{"formula": "2H-WS2", "sg": "P63/mmc", "case": "C on S's site, 2H polytype, at the measured lattice, charge -2, C3v symmetry", "xc": "RPBE", "mean distance from C to 3 W neighbours (for the defect's C) [Å]": 2.041}